DFT results

At the r²SCAN with HSE06's shift level, melt-quenched amorphous Ge15Te50Se35 (remark: a learned potential made the glass; this method failed a lab check: Tauc gap, between like materials) shows a calculated optical band gap (Tauc) of 1.00 eV.